HSE run on CsGaTe2 [I-4m2] finished: computed band-gap energy = 1.2 eV
GGA-PBEsol run on TaRu3C [Pm-3m], (310) surface finished: surface energy per unit area = 2.4 J m⁻²
r2SCAN, for one domain at 0 K run on Mg3TeO6 [R3] finished: absolute c-axis piezoelectric strain coefficient d_33 = 2.0 pC/N
r²SCAN run on Ca2Fe2N3 [C2/m] finished: electron band mass = 1.86 m₀
HSE run on ordered BeTe0.6Se0.4 [I-4m2] finished: computed band-gap energy = 2.6 eV
r²SCAN run on Ta2MoC3 [P6_3/mmc] finished: net magnetization = 0.0 μB per atom
a search for other structures (r2SCAN, from learned potentials' guesses) run on K2Na3TlO4 [Pmc2_1] finished: energy of the lowest competing structure found in a search relative to this crystal = -5 meV per atom
r²SCAN run on ordered VGa0.5Al2.5 [P4/mmm] finished: E_form = -0.3 eV atom⁻¹
r²SCAN run on Th3P4-type Th3Sb4 finished: E_form = -1.1 eV atom⁻¹
r2SCAN+rVV10 run on KNa2Bi3 [P4/mmm] finished: net magnetization = 0.0 μB per atom
HSE run on 2H-YCuO2 [P6_3/mmc] finished: computed smallest valence-to-conduction band separation at the same k-point = 4.07 eV, ρ_calc = 5.00 g/cc, ΔE vs. competing phases = -16 meV per atom
r2SCAN+rVV10 with independent particles and HSE06's gap, at long wavelengths run on Mg2P2Se6 [R-3] finished: IPA birefringence Δn(0) in the static limit = 0.343, static refractive index in the independent-particle approximation = 2.52
r²SCAN run on RaBa [Pm-3m] finished: E_form = 0.0 eV atom⁻¹
r2SCAN, fully quasi-harmonic run on Li3Br2Cl [P-3m1] finished: direction-averaged CLTE at 300 K (full QHA with r2SCAN) = 94.7 ppm/K
r2SCAN+rVV10 run on KMgPO4 [Pna21] finished: net magnetization = 0.0 μB per atom
DD-r2SCANH with spin-orbit coupling run on KReO4 (potassium perrhenate) [I4_1/a] finished: computed band-gap energy = 7.8 eV